DFT results

α-UOF₄
functional: r2SCAN+rVV10
formation enthalpy: -3.45 eV/atom
experiment: UOF4 (phase not stated): formation enthalpy = -1924.6 kJ/mol (298.15 K)